Computed values

Ir(CH2CHCH2)3 on CH2CHCH2-precovered Ir(111) (1.9 CH2CHCH2/nm²) (lateral cell area: 1.61 nm²) was studied in rev-vdW-DF2, where its shortest C–Ir bond length between adsorbate and surface equals 2.07 Å, its longest Ir–C bond in the adsorbed species equals 2.44 Å, its d_max(C-C) within the adsorbate equals 1.49 Å, its Ir–H bond distance in the adsorbate equals 1.88 Å and its C–H bond distance in the adsorbate equals 1.22 Å.